Simulation summary

With DFT (r2SCAN), we obtain for Rb2MgSiO4 in No. 82 a density of 3.77 g/cm³ and a cohesive energy of 5.05 eV/atom.
In experiments on NaN3 (F5_1, trigonal, R-3m), the density is 1.846 g/cm³. With DFT (r2SCAN), we obtain for sodium azide (NaN3) in No. 187 a density of 1.88 g/cm³, an energy above competing phases of 30 meV/atom and a cohesive energy of 3.96 eV/atom.
With DFT (r2SCAN), we obtain for Y2Be9Al8 in No. 166 a volume of 13.5 Å³/atom.
With DFT (r2SCAN), we obtain for Li3CaTaO5 in No. 1 a net moment of 0.00 μB/atom.
Calculations on Ca2ZnMoN4 in No. 82 with r2SCAN with independent particles and HSE06's gap, where absorption reaches 1 per μm (remark: by direct transitions alone, 0.33 eV above the indirect gap) yield a photon energy at which absorption reaches 1 per μm of 3.79 eV.
Calculations on LaOsPO in No. 129 with PBEsol, at 300 K with vibrations yield a volume at 300 K with vibrations by PBEsol of 17.11 Å³ per atom.
With DFT (r2SCAN), we obtain for K4Ca3(CO3)5 in No. 189 a volume of 15.2 Å³/atom.
As measured, RhPS (pyrite type) has a density of 6.14 g/cm³ (298 K, X-ray density). With DFT (r2SCAN), we obtain for RhPS in No. 198 a density of 6.06 g/cm³, an energy above competing phases of 17 meV/atom and a cohesive energy of 4.78 eV/atom.
Calculations on CaAg2O4 in No. 88 with hybrid DFT (HSE06) yield a net moment of 0.00 μB/atom.
With hybrid DFT (HSE06), we obtain for Cd2BeO3 in No. 36 a calculated band gap of 2.19 eV.
With DFT (r2SCAN), we obtain for SrPtAs in No. 187 a volume of 23.6 Å³/atom.
With r2SCAN+rVV10, we obtain for Be4AlAsSe4 in R3m a density of 4.11 g/cm³ and a cohesive energy of 4.14 eV/atom.